formula & symmetry & functional & plasma frequency [eV] & root mean square electron velocity on the Fermi surface [×10⁶ m/s] & sum of the spin-up and spin-down DOS at the Fermi energy [per eV per atom] & dimensionless electron–phonon coupling (EPC) strength λ & λtr & phonon energy ħω where cumulative λtr(ω) reaches λtr/2 [meV] \\
\hline
TaHfN & No. 129 & DFT-r2SCAN & 5.1 & 0.57 & 0.43 & 0.67 & 0.68 & 16 \\